- galena (PbS) (space group Fm-3m), Si on S's site: r2SCAN+rVV10 (remark: this charge state isn't settled) local moment on the Si atom (charge -1, in its PAW sphere) 0.10 μB